First-principles data

RbLi2BrCl2 in Immm, No. 71 (+1.6% uniaxial strain along [010]) was studied in DFT-PBEsol, where its energy relative to the unstrained cell equals 0.458 meV/atom and its uniaxial stress, positive in tension equals 0.382 GPa. Within SevenNet-0 (machine-learned potential), BaLuO6I in P312, No. 149 is found to have a lowest optical phonon at the zone centre (negative if imaginary) of 72.74 cm⁻¹. Within DFT-r2SCAN, PbZnSe2 in P4/mmm, No. 123 is found to have a volume of 25 Å³ per atom. Bi3O4I in P4/mmm, No. 123 was studied in DFT-HSE06, where its computed band gap equals 2.1 eV. Al6N3As2Bi in Cm, No. 8 was studied in PET-MAD-S 1.6 (machine-learned potential), where its formation energy equals -0.6 eV per atom. Pu4SeS3 in Pm-3m was studied in DFT-PBEsol, where its magnetic moment equals 2.8 μB per atom. monoclinic FeNbO4 in P2/c (-1% biaxial strain in the (001) plane) was studied in DFT-r2SCAN, where its magnetic moment equals 0.8 μB per atom. Fe2P-type Pt2Ge in P-62m was studied in DFT-PBEsol, where its elastic constant C33 equals 213.4 GPa, its elastic constant C44 equals 81.04 GPa, its Poisson's ratio (Hill average) equals 0.409, its longitudinal speed of sound in a polycrystal equals 3.912 km/s, its transverse speed of sound in a polycrystal equals 1.538 km/s and its elastic Debye temperature equals 209.4 K. Within DFT-PBEsol, Lu2AlNbO7 in Cm (+1.6% biaxial strain in the (001) plane) is found to have a computed band gap of 4.1 eV. Within rMS-RPBEl, Mg2Y6N in Fm-3m, No. 225 is found to have a volume of 27 Å³ per atom. Within DFT-r2SCAN, CrCoCuSn in P4/nmm is found to have a density of states within about 0.2 eV of the Fermi level of 0.516 states/eV per atom, a spin polarisation near the Fermi level of 39.57 % and a largest spin moment on one atom of 3.207 μB. Within DFT-PBEsol, Hf4C2AsS in P-6m2, No. 187 (+1% uniaxial strain along [0001]) is found to have a density of states within about 0.2 eV of the Fermi level of 0.320 states/eV per atom, an energy relative to the unstrained cell of 1.093 meV/atom and a uniaxial stress, positive in tension of 2.341 GPa.